Computed values

At the DFT-r2SCAN level, an O atom (bonded to 3 In and 1 Ga; 3.36 Å from the defect) at an O vacancy (charge 0; the missing O was bonded to 2 In and 1 Ga; nearest metals Ga at 1.7 Å, In at 2.0 Å, In at 2.5 Å, Zn at 2.9 Å and In at 3.0 Å) in amorphous InGaZnO4 (cooled at 270 K/ps) (remark: such values missed their lab check; a learned potential made the glass) shows a ¹⁷O quadrupolar coupling constant C_Q of 1.98 MHz and a ηQ of 0.72.